DFT results

Within DFT-r2SCAN, Nb6Ba7O21 (R-3m) is found to have a volume per atom of 14.2 Å3/atom.
Within r2SCAN+rVV10, La5As4Se (Immm) is found to have a volume per atom of 29.1 Å3/atom.
Al7Ga8Cu16BiTe32 (P-4) was studied in HSEsol, where its volume per atom equals 27.1 Å3/atom.
beta-mercury tetraborate was studied in DFT-r2SCAN, where its total magnetic moment per atom equals 0.00 μB per atom.
Within r2SCAN+rVV10, AlInSb2 (110) (Pna21) is found to have a surface formation energy of 0.58 J m⁻².
AgCuAl2S4 (I-4) was studied in r2SCAN+rVV10, where its bulk modulus B0 equals 82 GPa.
BiSb2Te4 (0001) (R-3m) was studied in RPBE, where its RPBE adsorption energy of CO equals -0.01 eV, its RPBE adsorption energy of COOH equals 0.08 eV and its E_ads(CO) − E_ads(COOH) (RPBE) equals -0.09 eV.
The (221) surface of Heusler Pd2MnAl (Fm-3m) was studied in DFT-r2SCAN, where its surface formation energy equals 1.60 J m⁻².